formula  space group  case  theory  remark  result
Sr2P2O7  C2/m  (110) surface, 11.4 Å film  PBEsol  -  E$_{vac}$ − E$_{CBM}$ 1.20 eV
orthorhombic In$_{3}$GaAl$_{2}$Sb$_{6}$  No. 25  phosphorus on the antimony site (P$_{\mathrm{Sb}}$) (site 3 of 4), sublattice concentration 1/24  r2SCAN  -  theoretical largest eigenvalue gap in the neighborhood of the Fermi level 0.594 eV; theoretical E$_{gap}$ (HOMO-LUMO) 0.594 eV
tetragonal LaRhSb$_{2}$  No. 129  (101)-oriented surface, 12.0 Å thick  MS-B86bl  -  mean density of states in a window of roughly ±0.2 eV centred on E$_{F}$ 0.564 states/eV per atom
orthorhombic RbAsO$_{2}$  No. 57  neutral interstitial lithium (Li$_{\mathrm{i}}$), 32 atoms per supercell  AM05  -  cell spin magnetic moment 1 μ_B; largest on-site spin moment 0.218 μ_B
orthorhombic Hf$_{2}$Zr$_{4}$Si$_{3}$  No. 38  -  HSE06  -  E$_{form}$ -0.82 eV per atom
Ca3Mg3In2  P-62m  -  PBEsol  -  E$_{form}$ -0.23 eV per atom
orthorhombic Ca$_{5}$TaN$_{4}$F$_{2}$  No. 38  -  r2SCAN+SOC  doubtful: a missing or small moment may come from starting with too little spin, or none  mean density of states in a window of roughly ±0.4 eV centred on E$_{F}$ 0.197 states/eV per atom
Cr5Fe3  Cmmm  (010) surface, 5.9 Å film  MEAM (force field)  -  E$_{surf}$ 2.29 J/m²
orthorhombic K$_{2}$Pd$_{3}$Te$_{4}$  No. 69  -  MACE-MPA-0 (machine-learned potential)  -  volume 30.6 A^3/atom
cubic Fr$_{2}$WF$_{6}$  No. 225  neutral native francium interstitial (Fr$_{\mathrm{i}}$), 36 atoms per supercell  PBEsol  doubtful: the average over energy may be far from the value at the Fermi level itself, and can even change the other way  mean density of states in a window of roughly ±0.4 eV centred on E$_{F}$ 0.906 states/eV per atom
hexagonal La$_{3}$Pt$_{2}$In$_{3}$  No. 189  calcium on the lanthanum site (Ca$_{\mathrm{La}}$), sublattice concentration 1/9  r2SCAN  -  mean density of states in a window of roughly ±0.4 eV centred on E$_{F}$ 0.582 states/eV per atom
tetragonal Co$_{5}$Pd$_{3}$  No. 139  neutral cobalt-on-palladium antisite (Co$_{\mathrm{Pd}}$) (next to 10 Co and 2 Pd), 32 atoms per supercell  PBEsol  -  mean density of states in a window of roughly ±0.4 eV centred on E$_{F}$ 1.129 states/eV per atom; spin polarization near the Fermi level -71.00 %; cell spin magnetic moment 41.2 μ_B; largest on-site spin moment 1.859 μ_B
thortveitite-type Ca2As2O7  C2/m  (110) surface, 16.6 Å film  HSE06  doubtful: the cells may differ in a second way, such as a distortion that only some of them made, so their differences needn't come from the stated change  E$_{vac}$ − E$_{CBM}$ 2.12 eV
trigonal ScCuS$_{2}$  No. 156  -  PBEsol  -  bulk modulus B$_{0}$ 97 GPa
Hf$_{5}$AlPb$_{2}$  -  (101) slab, ca. 7 Å thick, outermost lead exchanged for germanium  PBEsol  -  mean density of states in a window of roughly ±0.2 eV centred on E$_{F}$ 1.011 states/eV per atom
Ti5ZnGa2  I4/mmm  (100) surface, 7.9 Å film  r2SCAN  -  electron work function 3.99 eV